Computed values

Compound; Symmetry; Method; Result
V5Ru6Pt; Immm; r²SCAN; atomic volume 13.6 Å^3/atom
IrO₃; P6₃22; r²SCAN; "avg. Bader charge (Ir) 2.30 e; avg. Bader charge (O) -0.77 e"
BaPdNp₂S₄; Cmcm; r²SCAN; "Ba-site V_zz 6.21 ×10²¹ V/m²; Ba quadrupolar asymmetry parameter η_Q 0.27; magnitude of C_Q(Ba) 35.5 MHz; frequency of the uppermost Ba NQR line 17.9 MHz"
Sc₂SnP; R3̄m; r²SCAN; "Fermi-level DOS projected onto Sc 3d orbitals (per eV per Sc atom) 0.53; Fermi-level DOS projected onto Sn 5s orbitals (per eV per Sn atom) 0.010; Fermi-level DOS projected onto Sn 5p orbitals (per eV per Sn atom) 0.27; Fermi-level DOS projected onto P 3p orbitals (per eV per P atom) 0.019"